monoclinic CoMn2SiO4 (Cm, #8), at 600 K / r2SCAN+U / frequency below which phonons contribute 50% of κL: 56 1/cm / frequency below which phonons contribute 90% of κL: 172 1/cm